| Compound | Space group | System | Functional | Remark | Result |
|---|---|---|---|---|---|
| SrPbFeNbO6 | F-43m | - | DFT-PBEsol | not the ground state | formation energy -2.2 eV/atom |
| TiNb₇ | P4/mmm | - | DFT-PBEsol | without LO-TO splitting | highest zone-center phonon 226 cm-1 |
| CsK₂Ag₃Sb₂ | R3̄m | keeping the RbK₂Ag₃Sb₂ lattice | DFT-HSE06 | - | calculated band gap 1.6 eV |
| Mg2C | Fm-3m | +2.25% biaxial strain in the (110) plane | B3LYP | - | calculated band gap 2.0 eV |
| Pd₃Ni₃Ge₂Si | P6̄2m | - | MACE-MPA-0 (machine-learned potential) | - | formation energy -0.5 eV/atom |
| LiHg₂AlSe₄ | I4̄ | ε_biax = +3% in the (110) plane | DFT-PBEsol | - | lowest optical phonon at the zone centre (negative if imaginary) 27.90 cm⁻¹ |
| La₂YC₃O₉F₃ | Amm2 | - | DFT-r2SCAN | - | calculated band gap 4.9 eV |
| TiSn₂S₃Se₃ | R3 | - | PBEsol+DMFT | - | largest lasting moment of a d shell in the paramagnet 0.042 μB; largest instantaneous moment of a d shell 1.426 μB |
| AuBiO2 | P21/m | - | DFT-PBEsol | - | lattice constant a 6.400 Å; lattice constant b 3.626 Å; lattice constant c 6.595 Å; density 10.62 g/cm³; mean distance to the nearest neighbour 2.060 Å; β of the conventional cell 116.5 ° |
| ordered Si₀.₅Sn₀.₅ | R3̄m | - | HISS+SOC | - | calculated band gap 1.1 eV |
| ordered In₀.₅Al₁.₅NAs | P3m1 | keeping the GaAl₃N₂As₂ lattice | DFT-HSE06 | - | calculated band gap 0.0 eV |
| Ti₂AlN | R3̄m | - | DFT-HSE06 | - | density of states within about 0.2 eV of the Fermi level 0.320 states/eV per atom; mean Fermi velocity 4.178 10⁵ m/s |
| GaAl₅ | P3̄m1 | - | DFT-r2SCAN | - | resistivity from phonons at 300 K (in the basal plane) 3.795 μΩ cm; resistivity from phonons at 300 K (along c) 3.450 μΩ cm; electron-phonon coupling constant λ 0.493; electrons' mean free path at 300 K 16.90 nm |
| SrSnPbTe₃ | Imm2 | - | DFT (LDA) | doubtful | hole mass (harmonic mean over directions) 0.159 m_e |
| In₄NP₂As | P3m1 | keeping the In₄NP₂Sb lattice | DFT-HSE06 | - | lowest optical phonon at the zone centre (negative if imaginary) 43.25 cm⁻¹ |
| Cr₈Al₃C | P422 | - | PET-OMat-S (machine-learned potential) | - | volume 12 Å³/atom |
| Rb₄AuHCl₂ | P2/m | - | r2SCAN+D3(BJ)-ATM | - | calculated smallest direct gap 2.927 eV |
| SrAgZn₂Ga | Imm2 | keeping the SrMgZn₂Ga lattice | DFT-r2SCAN | - | electron-phonon coupling constant λ 0.729; electrons' mean free path at 300 K 4.798 nm |
| FeCo2NiN | P4/mmm | - | DFT-PBEsol | - | elastic constant C13 121.2 GPa; elastic constant C33 425.8 GPa; elastic constant C44 81.42 GPa; largest spin moment on one atom 2.283 μB; Poisson's ratio (Hill average) 0.296; longitudinal speed of sound in a polycrystal 6.843 km/s |
| Y₂Rh₃Zn | R3̄m | - | HSEsol | - | calculated band gap 0.0 eV |
| Mo₃As | Pm3̄n | - | DFT-HSE06 | doubtful | density of states within about 0.2 eV of the Fermi level 0.438 states/eV per atom |
| CdZnGeSe₄ | I4̄ | -2.4% uniaxial deformation along [100] | DD-RSH-CAM | - | calculated band gap 2.1 eV |
| In₂Ga₅N₆Sb | R3m | - | DFT-HSE06 | - | formation energy -0.2 eV/atom |
| PbSn₄S₅ | C2/m | - | DFT-PBEsol | without LO-TO splitting | highest zone-center phonon 217 cm-1 |
| In₂Al₅P₃As₄ | R3m | -4.5% uniaxial deformation along [0001] | DFT-r2SCAN | - | lowest optical phonon at the zone centre (negative if imaginary) 37.80 cm⁻¹; mean electronic relative permittivity 8.416; long-wavelength refractive index (mean over directions) 2.901 |
| Ca₆ZrSe₂S₆ | Fm3̄m | - | HISS+SOC | - | volume 25 Å³/atom |
| Al7NAs6 | R3m | - | DFT-r2SCAN | - | calculated smallest direct gap 0.495 eV |
| CaAg | Cmcm | - | DFT-PBEsol | without LO-TO splitting | highest zone-center phonon 181 cm-1 |
| Hf2CrN3 | Immm | +0.75% biaxial strain in the (001) plane | OFR2 | - | density of states within about 0.2 eV of the Fermi level 0.271 states/eV per atom; spin polarisation near the Fermi level -22.18 %; largest spin moment on one atom 2.683 μB |
| MgRhZn | Imma | on the lattice of MgAgZn | DFT-r2SCAN | - | mean distance to the nearest neighbour 2.742 Å; mean distance from the Rh site to its 12 nearest neighbours 2.866 Å |
| Zr2InAl | P4/mmm | +1% biaxial strain in the (100) plane | SCAN | - | volume 21 Å³/atom |
| Hf₂BiN | P6₃/mmc | - | PET-OMat-S (machine-learned potential) | doubtful: it relaxed to a cell whose proportions differ from the given one's by over 8% | lowest optical phonon at the zone centre (negative if imaginary) 30.37 cm⁻¹ |